RuPd3Ni2Si3 (Amm2) / PET-OMat-S (machine-learned potential) / K0: 187 GPa
Nb2TiGeC4 (P3m1) / DFT (PBEsol) / K0: 181 GPa
CaMnRhP2 (I-4m2) / MACE-MPA-0 (machine-learned potential) / K0: 87 GPa
CoNi5 (Amm2) / PET-OMat-S (machine-learned potential) / K0: 199 GPa
TlMgBiI6 (P312) / optB88-vdW / K0: 22 GPa
Y2Pd6In (P-3m1) / DFT (r2SCAN) / K0: 122 GPa
MgHg3SeTe3 (R3m) / DFT (r2SCAN) / K0: 41 GPa
ordered Cd0.6Zn0.4Se (Imm2) / Stillinger-Weber (force field) / K0: 60 GPa
Ru2Co3Ni2 (R3m) / SevenNet-0 (machine-learned potential) (remark: not the ground state) / K0: 218 GPa
RbZnP (P-6m2) / DFT (PBEsol) / K0: 40 GPa
MgCu3 (Pmmn) / EAM (force field) (remark: doubtful: it relaxed to a cell whose proportions differ from the given one's by over 8%) / K0: 105 GPa
Pb6SnO8 (Fm-3m) / SevenNet-0 (machine-learned potential) / K0: 82 GPa
MgHfTiAg (P4mm) / PET-MAD-S 1.6 (machine-learned potential) / K0: 77 GPa
BeHg2ZnTe4 (R3m) / vdW-DF2 / K0: 32 GPa
Cu2CdSe4 (I4_1/a) / SevenNet-l3i5 (machine-learned potential) (remark: doubtful: it relaxed to a cell whose proportions differ from the given one's by over 8%) / K0: 45 GPa
V3NbRu2 (P4/mmm) / DFT (r2SCAN) / K0: 235 GPa
ZrRuOsAl (F-43m) / MACE-MPA-0 (machine-learned potential) / K0: 214 GPa
BaNiGe2 (Cmcm), on the lattice of CaNiGe2 / DFT (PBEsol) / K0: 141 GPa
LuSF (P4/nmm) / DFT (r2SCAN) / K0: 121 GPa
Sn2Ge3S2Se3 (R3m) / PET-OMat-S (machine-learned potential) / K0: 33 GPa
MnFe3B4 (Pmm2) / DFT (LDA) / K0: 322 GPa
Hf4Ru3Zn (P4/mmm) / DFT (r2SCAN) / K0: 181 GPa
Rb2NaCrI6 (P-3m1) / SevenNet-l3i5 (machine-learned potential) / K0: 6 GPa
La2Fe2Ag (Cmmm) / MACE-MPA-0 (machine-learned potential) / K0: 47 GPa
TaW6Cu (P4/mmm) / EAM (force field) / K0: 248 GPa
ScSiTe3 (R-3) / SevenNet-0+D3(BJ) (machine-learned potential) / K0: 31 GPa
TaMo6Cr (Cmmm) / DFT (r2SCAN) / K0: 260 GPa
Zr8Mo (I4/mmm) / DFT (PBEsol) / K0: 97 GPa
copper aluminum ditelluride (P4_2/m) / DFT (PBEsol) / K0: 11 GPa
Hf6MoCu (Pmmm) / DFT (r2SCAN) / K0: 118 GPa
Lu3CP (Cmcm) / DFT (r2SCAN) / K0: 100 GPa
Sr2PtAuGa12 (I4/mmm) / PET-OMAD-S (machine-learned potential) / K0: 67 GPa